DFT results

Formula & Space group & Case & expt. & Functional & Remark & Result \\
\hline
freestanding (010)-oriented film of θ-phase Al2O3 (C2/m, 10 cation layers thick) & - & top and bottom surfaces each with 6 H2O added per 64 Å², Miller indices of the 11.8 × 2.9 × 5.6 Å cell & - & r2SCAN on r2SCAN+rVV10 geometries & the same calculation in r2SCAN+rVV10 missed its lab check & E_surf (mean of both faces, relative to the crystal and free H2O at 0 K) -0.36 J/m²; adsorption energy per H2O relative to the bare film (negative if favorable) -1.511 eV \\
Ni & Fm-3m & (553) face, unreconstructed (111) vicinal & Ni (Fm-3m): mean surface energy = 1.94 J/m² (at melting point, in vacuum, zero creep) & LDA on rescaled PBEsol geometries & not checked against measurements & E_surf 2.76 J/m² \\
NTi & Fm-3m & (112) face, unreconstructed, Ti-terminated (111) terraces, 2nd most stable step-edge termination (PBEsol, μ halfway between the elemental limits), lowest-coordinated atom Ti (CN = 3), +0.33 N per period vs. bulk-plus-terrace stoichiometry & - & DFT (PBEsol) & not checked against measurements & E_surf (chemical potentials midway between the pure elements' limits) 3.35 J/m² \\
vacuum-separated ZrO2 (112) slab containing 16 cation planes and constructed from the tetragonal structure (space group P42/nmc) & - & hkl relative to a 3.6 Å × 3.6 Å × 5.2 Å cell, unpassivated & - & r2SCAN on r2SCAN+rVV10 geometries & not checked against measurements; it may have no barrier to the lower form; only metastable & E_surf (mean of both faces) 1.65 J/m²; energy above the bulk monoclinic (P21/c) polymorph 318.3 meV per cation; magnitude of the vacuum potential step across the slab 0.01 eV \\
a free-standing (201) film of 12 cation layers cut from antipolar orthorhombic (Pbca) Hf0.5Zr0.5O2 & - & indexed on a 10.0 × 5.2 × 5.1 Å cell, Hf and Zr in alternate planes, bare & - & one-shot HSE06 on r2SCAN+rVV10 orbitals and geometries & not checked against measurements & E_surf (mean of both faces) 1.51 J/m²; energy above the bulk monoclinic (P21/c) polymorph 347.9 meV per cation; ΔE_bulk of the parent phase relative to the m-phase (P21/c) 54.8 meV per cation \\
unsupported (001) slab of rutile GeO2 (space group P42/mnm) containing 10 cation layers & - & 2×2 in-plane cell, uptake of 4 HF per face per 78 Å² & - & one-shot HSE06 on r2SCAN+rVV10 orbitals and geometries & not checked against measurements & E_surf (mean of both faces, relative to the crystal and free HF at 0 K) 0.37 J/m²; energy relative to bulk rutile (P42/mnm) and isolated HF at 0 K 89.3 meV per cation; adsorption energy per HF relative to the bare film (negative if favorable) -2.194 eV \\
vacuum-separated HfO2 (001) slab containing 8 cation planes and constructed from the tetragonal structure (space group P42/nmc) & - & Miller indices refer to a 3.6 × 3.6 × 5.2 Å cell, 2 O per 25 Å² cell on each surface replaced by 2 F each & - & r2SCAN+rVV10 & not checked against measurements; it may have no barrier to the lower form; only metastable & E_surf (mean of both faces, relative to the crystal and free HF and H2O at 0 K) -0.82 J/m²; energy above the monoclinic bulk (space group P21/c), with HF and H2O referenced to the free molecules at 0 K -35.6 meV per cation; energy of the exchange reaction between the bare film and HF, evolving H2O, per O replaced by 2 F (negative if exothermic) -2.063 eV; ΔE above the lowest-energy configuration found for the same film 92 meV per cation; change in ionization potential relative to the bare film (from the bulk VBM, averaged over both surfaces) 0.43 eV \\
free-standing fluorite (Fm-3m) CeO2(111) slab with 5 cation layers & - & surface peroxide formed by adding 2 O to each face of the 51 Å² cell & - & LDA on r2SCAN+rVV10 geometries & not checked against measurements & E_surf (mean of both faces, relative to the crystal and free O2 at 0 K) 0.95 J/m²; ΔE vs. bulk cubic (Fm-3m) fluorite plus isolated O2 at 0 K 302.6 meV per cation; chemisorption energy per O from O2 as a peroxo species on the bare film (negative when favoured) -0.109 eV; magnitude of the vacuum potential step across the slab 0.00 eV \\